Calculated properties

rutile HfO$_2$ (P4$_2$/mnm), (100) face, 12.0 Å film | GGA-PBEsol | mean distance to the nearest neighbour 2.014 Å | distance between the film's outermost nuclei 11.57 Å | shortest distance between two atoms 1.969 Å
rocksalt PbSe (Fm-3m), (001) face, 15.4 Å film | r2SCAN meta-GGA | mean distance to the nearest neighbour 2.948 Å | distance between the film's outermost nuclei 12.18 Å | shortest distance between two atoms 2.898 Å
rocksalt InN (Fm-3m), (110) face, 9.8 Å film | GGA-PBEsol | mean distance to the nearest neighbour 2.246 Å | distance between the film's outermost nuclei 8.143 Å | shortest distance between two atoms 2.190 Å
As2 Cd1 Fe1 Na2 (P-4m2), (001) face, 14.4 Å film | GGA-PBEsol | mean distance to the nearest neighbour 2.773 Å | distance between the film's outermost nuclei 12.21 Å | shortest distance between two atoms 2.627 Å
N2 Sc1 Y1 (P4/mmm), (110) face, 7.0 Å film | GGA-PBEsol | mean distance to the nearest neighbour 2.251 Å | distance between the film's outermost nuclei 4.740 Å | shortest distance between two atoms 2.164 Å
LiVF4 (I41/a), (110) surface, 6.9 Å film | GGA-PBEsol | mean distance to the nearest neighbour 1.920 Å | distance between the film's outermost nuclei 5.722 Å | shortest distance between two atoms 1.854 Å
HfZr (R-3m), (10-10) surface, 3.6 Å film | GGA-PBEsol | mean distance to the nearest neighbour 2.908 Å | distance between the film's outermost nuclei 2.904 Å | shortest distance between two atoms 2.872 Å
Si1 Te6 Ti2 (C2/m), (010) face, 7.3 Å film | GGA-PBE | mean distance to the nearest neighbour 2.582 Å | distance between the film's outermost nuclei 6.953 Å | shortest distance between two atoms 2.536 Å